Simulation summary

* orthorhombic Fe₃CuNi₂Ge₂ (Fmmm): PBEsol density 9.021 g/cm³, mean distance to the nearest neighbour 2.486 Å, lattice constant a 6.851 Å, lattice constant b 7.208 Å, lattice constant c 7.361 Å, mean distance from the Cu site to its 12 nearest neighbours 2.525 Å
* rhombohedral CsO₃Cl (R3m): HSE06 density 3.480 g/cm³, mean distance to the nearest neighbour 1.833 Å, lattice constant a 6.447 Å, lattice constant c 8.604 Å, mean distance from the Cl site to its 3 nearest neighbours 1.474 Å; vs lab value: density 3.57 g/cm³, a = 6.424, c = 8.254 Å
* MnHfBr6 (R-3): r2SCAN density 5.117 g/cm³, mean distance to the nearest neighbour 2.625 Å, lattice constant a 6.650 Å, lattice constant c 18.12 Å, mean distance from the Hf site to its 6 nearest neighbours 2.616 Å
* monoclinic Ge₆S₂Se₃Te (C2/m): PBEsol density 5.516 g/cm³, mean distance to the nearest neighbour 2.666 Å, lattice constant a 17.15 Å, lattice constant b 3.918 Å, lattice constant c 7.948 Å, β of the conventional cell 103.0 °
* triclinic BeAl₂TeSe₃ (P1): r2SCAN density 4.203 g/cm³, mean distance to the nearest neighbour 2.340 Å, lattice constant a 5.507 Å, lattice constant b 5.531 Å, lattice constant c 6.689 Å, mean distance from Te to its 3 nearest neighbours 2.557 Å
* monoclinic Cs₂KLa₃Se₆ (C2/m): r2SCAN density 4.667 g/cm³, mean distance to the nearest neighbour 3.165 Å, lattice constant a 7.758 Å, lattice constant b 13.43 Å, lattice constant c 8.562 Å, β of the conventional cell 107.6 °
* triclinic In₂GaAlSb₃P (P1): r2SCAN density 5.096 g/cm³, mean distance to the nearest neighbour 2.545 Å, lattice constant a 6.190 Å, lattice constant b 6.193 Å, lattice constant c 7.518 Å, mean distance from P to its 4 nearest neighbours 2.499 Å
* Sn5ZnS3Se3 (R3): r2SCAN density 4.449 g/cm³, mean distance to the nearest neighbour 2.605 Å, lattice constant a 8.412 Å, lattice constant c 18.12 Å, mean distance from the Sn site to its 4 nearest neighbours 2.861 Å
* NaTlS2 (R3m): r2SCAN density 5.354 g/cm³, mean distance to the nearest neighbour 2.775 Å, lattice constant a 3.889 Å, lattice constant c 20.70 Å, mean distance from the Tl site to its 6 nearest neighbours 2.725 Å
* cubic Dy₄Pt₄BiSb₃ (P-43m): PBEsol density 11.75 g/cm³, mean distance to the nearest neighbour 2.827 Å, lattice constant a 6.567 Å, mean distance from Sb to its 4 nearest neighbours 2.828 Å, mean distance from Bi to its 4 nearest neighbours 2.893 Å
* MgZnSi2SbP3 (P1): HSE06 density 3.422 g/cm³, mean distance to the nearest neighbour 2.343 Å, lattice constant a 5.657 Å, lattice constant b 5.761 Å, lattice constant c 6.628 Å, mean distance from P to its 4 nearest neighbours 2.376 Å
* CaZr2Ag2 (I4/mmm): r2SCAN density 6.063 g/cm³, mean distance to the nearest neighbour 2.911 Å, lattice constant a 4.143 Å, lattice constant c 13.99 Å, mean distance from the Ag site to its 5 nearest neighbours 2.924 Å